First-principles data

formula, space group, system, theory, lowest optical phonon frequency at Γ (imaginary shown as negative) [cm^-1]
TiMnRhPb, F4̄3m, -, DFT (PBEsol), 180.4
KLi₂F₃, Immm, -1.6% biaxial strain in the (010) plane, HISS, 118.9